Compound, Space group, Theory, Result
ErO₈P₂Tb, I-4m2, DFT (r2SCAN), electron band mass 1.60 mₑ
La2AgZn4Ga3, P-4m2, DFT (r2SCAN), bulk modulus B0 80 GPa